CsRb2LuI6 (R3) was studied in SOGGA, where its single-crystal elastic constant C33 equals 8.69 GPa, its single-crystal elastic constant C44 equals 4.35 GPa, its Voigt-Reuss-Hill Poisson ratio ν_VRH equals 0.365, its longitudinal wave speed cL in a polycrystal equals 1.801 km/s, its polycrystalline transverse sound velocity equals 0.831 km/s and its Debye temperature from elastic wave velocities equals 75.23 K.

Cd7S5Te2 (R3m) was studied in GGA-PBEsol, where its single-crystal elastic constant C44 equals 12.98 GPa, its Voigt-Reuss-Hill Poisson ratio ν_VRH equals 0.367, its longitudinal wave speed cL in a polycrystal equals 3.755 km/s, its polycrystalline transverse sound velocity equals 1.722 km/s and its Debye temperature from elastic wave velocities equals 192.1 K.